At the r²SCAN level, the (001) surface of SrBiAs (space group Cmcm) (6.5 Å film) shows a specific surface energy of 0.57 J/m2.
According to DFT-LDA, the (100) surface plane of Cl₆HgMnRb₂ (space group Fm3̄m) (7.2 Å slab) (remark: not the ground state; doubtful: it includes the strain energy of another functional's geometry) has a specific surface energy of 0.40 J/m2.
According to N12, the (110) surface of Sr4CaTe5 (space group I4/mmm) (6.6 Å film) (remark: doubtful: it includes the strain energy of another functional's geometry) has a specific surface energy of 0.25 J/m2.
According to GGA-PBEsol, the (010) surface plane of AgLa₂Si₂ (space group C2/m) (8.9 Å slab) has a specific surface energy of 1.31 J/m2.